formula; symmetry; case; method; volume per atom [A^3/atom]
TaMo4; I4/m; -; EAM (force field); 16
ordered Si₂.₅Ge₁.₅C; No. 160; external pressure of 4 GPa; HSE06; 16
Sc₂ZrAg₃; No. 123; -; r²SCAN+SOC; 20
ordered AgBr₀.₅I₁.₅; No. 6; -; rVV10; 33